Calculated properties

Compound; Symmetry; Theory; Mean density of states in a window of roughly ±0.2 eV centred on EF [states/eV per atom]
GeSiTa; Fdd2; hybrid DFT (HSE06); 0.195